{"compound": "NaZnAsO4", "space_group": "I-4, No. 82", "method": "r2SCAN", "lattice constant a [Å]": 5.083, "c [Å]": 7.704, "ρ [g/cm3]": 3.792, "mean nearest-neighbour (NN) spacing [Å]": 1.826}
{"compound": "Cu2HgSiSeTe3", "space_group": "Cm", "system": "-2.4% uniaxial strain along [100]", "method": "LDA", "N(E) within ~0.2 eV of E_F [states/eV per atom]": 0.026}
{"compound": "Tl2ZrCl4IBr", "space_group": "Cm, No. 8", "method": "r2SCAN", "lowest Γ-point phonon frequency excluding acoustic modes (imaginary reported as negative) [cm-1]": 23.39, "average ε_∞": 3.965, "zero-frequency electronic refractive index (directional average)": 1.991}
{"compound": "intermetallic Ti5Ta", "space_group": "Cmmm, No. 65", "method": "PBEsol", "formation energy [eV/atom]": 0.10}